Computed values

Calculations on PtNi2 (P-3m1, No. 164) with LAK yield a magnetic moment per atom of 0.6 μ_B/atom.
Calculations on Fe5SiC (Cmcm, No. 63) with DFT-PBE yield a magnetic moment per atom of 1.3 μ_B/atom.
With DFT-PBEsol, we obtain for SrMnTiSe4 (Imma) (+3% biaxial strain in the (001) plane) a magnetic moment per atom of 0.7 μ_B/atom.
With DFT-PBE, we obtain for MnFe2Ni9 (P-3m1, No. 164) (+3% (0001) biaxial strain) a magnetic moment per atom of 1.2 μ_B/atom.
With DFT-PBE, we obtain for Mn2NiSSe2 (P3m1, No. 156) a magnetic moment per atom of 1.3 μ_B/atom.
Calculations on lead iron tantalate (P4/mmm, No. 123) (+1.6% (001) biaxial strain) with DFT-r2SCAN (remark: not the ground state) yield a magnetic moment per atom of 0.5 μ_B/atom.
Calculations on RuWO5 (I4mm, No. 107) (P = 6 GPa) with DFT-PBEsol yield a magnetic moment per atom of 0.1 μ_B/atom.
Calculations on Fe5Co2Ni3 (P2/m, No. 10) with DFT-PBEsol yield a magnetic moment per atom of 1.7 μ_B/atom.
Calculations on a sheet of CoC2N2S2 (+3% uniaxial strain in its plane, at right angles to a shortest lattice vector) with DFT-PBE yield a magnetic moment per atom of 0.1 μ_B/atom.
Calculations on FeB3C (P21/c, No. 14) with DFT-PBE yield a magnetic moment per atom of 0.0 μ_B/atom.
Calculations on NiAs-type manganese telluride (uniaxially strained by -1.5% along [0001]) with DFT (LDA) yield a magnetic moment per atom of 0.0 μ_B/atom.
With LAK, we obtain for NiAl (Pm-3m) (on the lattice of PdAl) a magnetic moment per atom of 0.0 μ_B/atom.
Calculations on VCo2Sn (Fm-3m) with DFT (LDA) yield a magnetic moment per atom of 0.7 μ_B/atom. In the lab, VCo2Sn (Fm-3m) shows a saturation moment per atom of 0.302 μB (L2_1 Heusler).
With DFT (LDA), we obtain for Fe3GaO6 (R3, No. 146) (+1% (0001) biaxial strain) a magnetic moment per atom of 0.5 μ_B/atom.
With DFT-PBE, we obtain for Co4Ti4Sn7 (I4/mmm) a magnetic moment per atom of 0.0 μ_B/atom.
Calculations on Ba2RuNbO6 (P4/mmm, No. 123) with SCAN yield a magnetic moment per atom of 0.0 μ_B/atom.